DFT results

Formula; Space group; Theory; Result
rhombohedral Hf₃ZrMn₈; R3m, #160; DFT-r2SCAN; calculated band gap 0.0 eV
triclinic C₈H₁₀Br₂CdN₆O₂; P1̄, #2; r2SCAN+rVV10; formation energy -0.4 eV per atom